At the DFT-r2SCAN level, the 57Fe nuclear gamma resonance (NGR) spectrum of Cr2FeNi intermetallic (space group Pmmm) shows a Fe isomer shift δ (vs. α-Fe) of -0.08 mm/s, a quadrupolar splitting for Fe of 0.14 mm/s, an EFG tensor eigenvalue Vzz for Fe of 0.81 ×10²¹ V/m², an EFG asymmetry (Fe) of 0.17 and a sphere-integrated spin moment of Fe of 2.98 Bohr magnetons.

According to DFT-r2SCAN, the 57Fe Mössbauer spectrum of Ti2Fe2Ir2GaAl (space group P-4m2) has a Fe isomer shift δ (vs. α-Fe) of 0.32 mm/s, a quadrupolar splitting for Fe of -0.01 mm/s, an EFG tensor eigenvalue Vzz for Fe of -0.045 ×10²¹ V/m² and an EFG asymmetry (Fe) of 0.46.

At the DFT-r2SCAN level, the 57Fe Mössbauer spectrum of VFeCoBe (space group F-43m) shows a Fe isomer shift δ (vs. α-Fe) of -0.13 mm/s and a quadrupolar splitting for Fe of 0.00 mm/s.

At the DFT-r2SCAN level, the 57Fe nuclear gamma resonance (NGR) spectrum of lithium promethium iron oxide (LiPm2FeO6) (space group R-3) (remark: 4f moments left out) shows a Fe isomer shift δ (vs. α-Fe) of -0.36 mm/s, a quadrupolar splitting for Fe of 0.07 mm/s, an EFG tensor eigenvalue Vzz for Fe of 0.42 ×10²¹ V/m², an EFG asymmetry (Fe) of 0.16 and a sphere-integrated spin moment of Fe of 2.39 Bohr magnetons.

At the DFT-r2SCAN level, the 57Fe nuclear gamma resonance (NGR) spectrum of TlFeC3O4N (space group P213) shows a Fe isomer shift δ (vs. α-Fe) of -0.35 mm/s, a quadrupolar splitting for Fe of 0.22 mm/s, an EFG tensor eigenvalue Vzz for Fe of 1.31 ×10²¹ V/m² and an EFG asymmetry (Fe) of 0.00.

According to DFT-r2SCAN, the 57Fe nuclear gamma resonance (NGR) spectrum of Zr6FePd2 intermetallic (space group P-62m) has a Fe isomer shift δ (vs. α-Fe) of -0.57 mm/s, a quadrupolar splitting for Fe of 0.79 mm/s, an EFG tensor eigenvalue Vzz for Fe of 4.76 ×10²¹ V/m² and an EFG asymmetry (Fe) of 0.00.

According to DFT-r2SCAN, the 57Fe Mössbauer spectrum of FeMo2Se4 (space group P-1) has a Fe isomer shift δ (vs. α-Fe) of 0.28 mm/s, a quadrupolar splitting for Fe of 0.39 mm/s, an EFG tensor eigenvalue Vzz for Fe of 2.30 ×10²¹ V/m² and an EFG asymmetry (Fe) of 0.36.

According to r²SCAN+rVV10, the 57Fe nuclear gamma resonance (NGR) spectrum of C26H18Cl6FeN10S2 (space group P-1) has a Fe isomer shift δ (vs. α-Fe) of 0.37 mm/s, a quadrupolar splitting for Fe of -0.50 mm/s, an EFG tensor eigenvalue Vzz for Fe of -2.96 ×10²¹ V/m² and an EFG asymmetry (Fe) of 0.22.

According to r²SCAN+rVV10, the 57Fe nuclear gamma resonance (NGR) spectrum of rubidium ytterbium iron selenide (RbYbFeSe3) (space group Cmcm) has a Fe isomer shift δ (vs. α-Fe) of 0.37 mm/s, a quadrupolar splitting for Fe of -1.17 mm/s, an EFG tensor eigenvalue Vzz for Fe of -6.79 ×10²¹ V/m², an EFG asymmetry (Fe) of 0.44 and a sphere-integrated spin moment of Fe of 3.40 Bohr magnetons.

At the DFT-r2SCAN level, the 57Fe nuclear gamma resonance (NGR) spectrum of zirconium manganese iron phosphide (ZrMnFeP2) (space group I-4m2) shows a Fe isomer shift δ (vs. α-Fe) of 0.18 mm/s, a quadrupolar splitting for Fe of 0.17 mm/s, an EFG tensor eigenvalue Vzz for Fe of 1.03 ×10²¹ V/m² and an EFG asymmetry (Fe) of 0.00.

At the r²SCAN+rVV10 level, the 57Fe nuclear gamma resonance (NGR) spectrum of iron gallium chloride (FeGaCl6) (space group Cm) shows a Fe isomer shift δ (vs. α-Fe) of 0.31 mm/s, a quadrupolar splitting for Fe of 1.77 mm/s, an EFG tensor eigenvalue Vzz for Fe of 9.28 ×10²¹ V/m², an EFG asymmetry (Fe) of 0.97 and a sphere-integrated spin moment of Fe of 3.75 Bohr magnetons.

According to DFT-r2SCAN, the 57Fe Mössbauer spectrum of FeSn3Se (space group Pm-3m) has a Fe isomer shift δ (vs. α-Fe) of 0.18 mm/s and a quadrupolar splitting for Fe of 0.00 mm/s.

At the r²SCAN+rVV10 level, the 57Fe nuclear gamma resonance (NGR) spectrum of C20H14ClFeNO2 (space group P-1) shows a Fe isomer shift δ (vs. α-Fe) of 0.41 mm/s, a quadrupolar splitting for Fe of 1.79 mm/s, an EFG tensor eigenvalue Vzz for Fe of 10.6 ×10²¹ V/m² and an EFG asymmetry (Fe) of 0.23.

According to DFT-r2SCAN, the 57Fe nuclear gamma resonance (NGR) spectrum of Nb14WFe intermetallic (space group Cmmm) has a Fe isomer shift δ (vs. α-Fe) of -0.03 mm/s, a quadrupolar splitting for Fe of 0.07 mm/s and a sphere-integrated spin moment of Fe of 2.31 Bohr magnetons.